Calculated properties

EAM (force field) run on Fe4Co3Pd [I41/amd] finished: elastic constant C44 = 118.0 GPa, Poisson's ratio (Hill average) = 0.343, longitudinal speed of sound in a polycrystal = 5.524 km/s, transverse speed of sound in a polycrystal = 2.700 km/s, elastic Debye temperature = 396.9 K
DFT (LDA) run on In₃Sr₂Ba [P4/mmm], (101) facet, 7.7 Å thick film (remark: doubtful: it includes the strain energy of another functional's geometry) finished: surface energy = 0.73 J/m²
DFT-PBEsol run on Pd₂La₃Si₂N₃ [I4/mmm] finished: lowest optical phonon at the zone centre (negative if imaginary) = 79.54 cm⁻¹
DFT-HSE06 run on Au₅Hf [C2/m], (100) facet, 8.8 Å thick film (remark: doubtful: it includes the strain energy of another functional's geometry) finished: surface energy = 1.09 J/m²
DFT-PBEsol run on Pt₄Co₃Fe₂ [C2/m], (001) facet, 22.5 Å thick film finished: magnetic moment = 1.40 μB per atom
SevenNet-0 (machine-learned potential) run on Al₂Cu₄Ni [Cm] finished: shear modulus (Hill average) = 32.64 GPa, Young's modulus (Hill average) = 90.34 GPa, Poisson's ratio (Hill average) = 0.384, longitudinal speed of sound in a polycrystal = 4.948 km/s, transverse speed of sound in a polycrystal = 2.148 km/s, elastic Debye temperature = 312.9 K
DFT-r2SCAN run on CuCa₂Sb [I4/mmm] finished: bulk modulus = 44 GPa
DFT-r2SCAN run on AuPd₄La₂Sb₃ [P4̄m2], Auᵢ⁰, 30 atoms/cell finished: density of states within about 0.4 eV of the Fermi level = 0.410 states/eV per atom
vdW-DF-cx run on L10 titanium aluminide finished: density of states within about 0.4 eV of the Fermi level = 0.915 states/eV per atom
vdW-DF-cx run on Hg₄SiSe₆ [Cc] finished: calculated widest gap near the Fermi level = 0.231 eV, calculated gap between filled and empty levels = 0.231 eV
WC run on WRh2 [Pnma], (010) surface, 6.5 Å film (remark: doubtful: it includes the strain energy of another functional's geometry) finished: surface energy = 3.03 J/m²
DFT-HSE06 run on Sn₃SiO₈ [P3] finished: formation energy = -1.74 eV per atom
DFT-PBEsol run on Pb8Se5S [C2/m] finished: volume = 28.3 Å³ per atom
DFT-HSE06 run on Hf2ZrTiN4 [P3m1], C substituting for N (next to 6 Hf), 1 in 16 finished: density of states within about 0.4 eV of the Fermi level = 0.215 states/eV per atom
HSEsol+SOC run on Al₂CrTi₃C₂ [P3m1] finished: density of states within about 0.4 eV of the Fermi level = 0.318 states/eV per atom
DFT-PBEsol run on Ag2Cr2O7 [P-1], Mg substituting for Ag (5-fold site), 1 in 8 finished: calculated widest gap near the Fermi level = 1.036 eV, calculated gap between filled and empty levels = 0.000 eV